Calculated properties

| Crystal | Space group | System | Functional | Remark | Principal component of A(¹⁷O) with the smallest absolute value [MHz] | ¹⁷O principal hyperfine coupling constant (middle by magnitude) [MHz] | ¹⁷O principal hyperfine coupling constant (largest in magnitude) [MHz] | A$_{iso}$^core(¹⁷O) [MHz] |
|---|---|---|---|---|---|---|---|---|
| corundum (aluminium oxide) | - | Sc substituting for Al, charge -1, spin 1/2, about C1 symmetry, nucleus: O with 3 Al at 1.81 to 1.95 Å and 1 Sc at 2.19 Å, 2.19 Å from the atom with the most spin, the highest in isotropic coupling's size of 3 such | HSE06 | - | -5.87 | -6.32 | -10.7 | 0.49 |
| argutite (germanium oxide) | - | Si substituting for Ge next to a vacant O site, charge +1, spin 1/2, about C2v symmetry, nucleus: O with 3 Ge at 1.87 to 1.93 Å, 1.87 Å from the atom with the most spin | HSE06 | this charge is never the stable one | -146 | -149 | -195 | 9.26 |
| monoclinic hafnium dioxide | #14 | S substituting for O next to Ta substituting for Hf, charge 0, spin 1/2, on the O site with 3 Hf at a mean 2.08 Å, about C1 symmetry, nucleus: O with 1 Ta at 2.11 Å and 3 Hf at 2.14 to 2.25 Å, 2.11 Å from the atom with the most spin | HSE06 | - | 4.91 | 6.40 | -14.3 | 3.75 |
| beta-Ga2O3 | C2/m | Fe on Ga's site next to Zn on Ga's site, charge +2, spin 3, on the Ga site with 4 O at a mean 1.84 Å and the Ga site with 6 O at a mean 2.00 Å, about C1 symmetry, nucleus: O with 2 Ga at 1.90 to 2.03 Å and 1 Zn at 1.98 Å, 3.63 Å from the atom with the most spin | HSE06 | the ground state is unsure | 4.64 | 4.76 | -47.8 | 15.0 |
| wurtzite zinc(II) oxide | - | Ni substituting for Zn, charge 0, spin 1, about Cs symmetry, nucleus: O with 1 Ni at 1.97 Å and 3 Zn at 1.97 to 1.98 Å, 1.97 Å from the atom with the most spin | HSE06 | - | -13.0 | -14.3 | -28.4 | 3.52 |